Computed values

We ran GGA-PBEsol on silicon (Si) in Ia3̄, no. 206 (under biaxial strain of -3% in the (001) plane) (remark: without LO-TO splitting) and found that its highest optical phonon frequency at Γ is 496 cm⁻¹. Measurements on unstrained Si (Fd-3m) find a highest zone-centre phonon of 520 cm⁻¹ (Raman scattering).
When AgCuZnGeTe₄ in I4̄, no. 82 (under biaxial strain of -0.75% in the (001) plane) is calculated with GGA-PBEsol (remark: without LO-TO splitting), the highest optical phonon frequency at Γ is 218 cm⁻¹.